According to RPBE, the (211) face of Co2B in I4/mcm (remark: on (211), nearest to B and Co) has an activation barrier Ea for dissociating gaseous H2O on the surface, calculated with the RPBE functional of 0.65 eV, a ΔE‡(H2O* dissociation, RPBE) of 0.94 eV, a H2O dissociation TS energy (RPBE) of 0.65 eV and a final-state energy EFS for H2O dissociation (adjacent fragments, RPBE) of -0.07 eV. According to RPBE, the (2-10) face of Co2Ni13 in P-1 (remark: on (2−10), next to Ni) has an activation barrier Ea for dissociating gaseous H2O on the surface, calculated with the RPBE functional of 0.90 eV, a ΔE‡(H2O* dissociation, RPBE) of 1.03 eV, a H2O dissociation TS energy (RPBE) of 0.903 eV and a final-state energy EFS for H2O dissociation (adjacent fragments, RPBE) of -0.19 eV. According to RPBE, the (0001) face of Co3Ni in P63/mmc (remark: on (0001), O next to Co, H to Co and Ni) has an activation barrier Ea for dissociating gaseous H2O on the surface, calculated with the RPBE functional of 0.89 eV, a H2O dissociation TS energy (RPBE) of 0.89 eV and a final-state energy EFS for H2O dissociation (adjacent fragments, RPBE) of -0.19 eV. At the RPBE level, the (012) face of Ni3PtGe4 in P21/m (remark: on (012), O next to Ge, H to Pt) shows an activation barrier Ea for dissociating gaseous H2O on the surface, calculated with the RPBE functional of 0.65 eV, a ΔE‡(H2O* dissociation, RPBE) of 0.72 eV and a H2O dissociation TS energy (RPBE) of 0.648 eV.